DFT (r2SCAN) gives CaPtO$_{2}$ in #12 a formation energy of -1.83 eV per atom.

hybrid DFT (HSE06) predicts that CaMg$_{2}$H$_{6}$ in #162 has a formation energy of -0.33 eV per atom.

r2SCAN+rVV10 predicts that Pd$_{4}$Cu$_{3}$H$_{3}$ in #107 has a formation energy of -0.08 eV per atom.

DFT (r2SCAN) predicts that RbBaTiTaO$_{6}$ in #36 has a formation energy of -3.12 eV per atom.

DFT (r2SCAN) predicts that CaY2Bi2HfO4 in Amm2 has a formation energy of -2.75 eV per atom.

DFT (r2SCAN) gives Be$_{2}$Al$_{8}$SiO$_{16}$ in #160 a formation energy of -3.16 eV per atom.

DFT (LDA) gives half-Heusler TiPtSb a formation energy of -0.63 eV per atom.

r2SCANh predicts that OsSn$_{2}$ in #64 has a formation energy of 0.17 eV per atom.

DFT (r2SCAN) gives Sc$_{2}$RhIn in #123 a formation energy of -0.79 eV per atom.

DFT (r2SCAN) gives HgCdSi$_{2}$As$_{4}$ in #82 a formation energy of -0.12 eV per atom.

rev-vdW-DF2 gives GeSe in Cmcm a formation energy of -0.24 eV per atom. Experimentally, GeSe (Pnma) has a formation enthalpy of -50.3 kJ/mol (298.15 K).

DFT (r2SCAN) predicts that BiOF in #62 has a formation energy of -1.90 eV per atom.

DFT (r2SCAN) gives BaSrF$_{4}$ in #123 a formation energy of -4.20 eV per atom.

DFT (r2SCAN) gives La4Ta4W5O27 in P-3c1 a formation energy of -2.89 eV per atom.

DFT (r2SCAN) predicts that Be$_{7}$SiN$_{6}$ in #166 has a formation energy of -1.23 eV per atom.

hybrid DFT (HSE06) gives LaYO$_{3}$ in #148 a formation energy of -3.56 eV per atom.